At the DFT (r2SCAN) level, a defect pair of substitutional Sc on the Ga site and substitutional B on the Ga site in hexagonal gallium mononitride (charge 0, Cs symmetry, local vibrational mode: the 6th highest of 6, mainly a stretch of N-B, in a phonon gap) shows an angle of the motion from the c axis (for the defect's B) of 65 degrees.
According to HISS, near-interface Ge dangling bond (back bonds: 2 Ge, 1 O) in Al₂O₃ on Ge(001) (0.9 Å into the Ge from interface 1, the upper (001) face of Ge against Al2O3, total charge -1, reaction: Ge-H + H in a bond of the channel → bare Ge + H2) (remark: one path at one site in one model; the reactants have a lower arrangement; not checked against measurements) has a forward barrier of 0.72 eV and a reaction energy (final less initial state) of -0.95 eV.